Computed values

According to r2SCAN+rVV10 with HSE06 band edges, the tetragonal Ba₄As₂O(101)/tetragonal CuBSe₂(103) heterojunction has a valence band offset (film relative to the substrate) of 0.97 eV and a conduction band offset (film relative to the substrate) of -0.25 eV.